Calculated properties

1. porous OSG (SiCOH) with CH3/Si = 2/3 (Si27C18O45H54 cell), reaction Si-CH3 + HBr → Si-Br + CH4 of one molecule with one Si-CH3 bond, in the reacted structure, from one site chosen for its low-lying saddle point, scissile bond 1.84 Å, target Si with a first shell of 3 O and 1 C, leaving C with 3 H and 1 Si at 111°, 111° and 111° to the scissile bond: r2SCAN+rVV10 (remark: the glass is a bond-switching model) Si–Br distance (attacked atom to the molecule's Br) 2.22 angstrom